RPBE gives the Al-on-Ir point defect in the 52.2° asymmetric (3 -4 0)//(2 -11 10) Σ75 grain boundary of IrAl (CsCl structure) (lowest arrangement found, 2.98 antisite atoms per nm²) (remark: not checked against measurements; a lower structure may exist) a mean E_seg per antisite atom (vs. substitutional site in bulk IrAl, negative = bound) of -2.23 eV.
DFT-PBEsol predicts that Cl substituting for Al at the coincidence interface of IrAl(110) with Ta-terminated WC-type TaN(0001) (one solute atom per 1.14 nm², matched at 9:16 surface cells, rotated by 5.9°, TaN strained by -0.4% and -4.2%) (remark: not checked against measurements; an idealized interface, with no sites tried inside the TaN) has an E_seg at the most stable segregation site, relative to a substitutional site in bulk IrAl (negative if bound) of -1.96 eV.
DFT (r2SCAN) predicts that P substituting for Al at the metastable form of the coincidence interface of IrAl(110) with O-terminated α-quartz SiO2(0001) (substituting for Al 1.5 Å from the interface plane, one solute atom per 1.27 nm², matched at 10:6 surface cells, rotated by 0°, SiO2 strained by 1.4% and -0.6%) (remark: not checked against measurements; an idealized interface, with no sites tried inside the SiO2; the partner has distorted; the clean interface may be only metastable; the host has moments that may be an artifact) has a solute binding energy relative to a substitutional site in bulk IrAl, negative if bound of -2.82 eV.